Computed values

Crystal, Space group, Functional, Remark, Enthalpy of mixing ΔH_mix from the P3m1 end members SnHfSSe3 and SnSiSSe3 [meV atom⁻¹]
Sn2HfSiS2Se6, Cm, r²SCAN, doubtful: it includes the strain energy of another functional's geometry, 33.84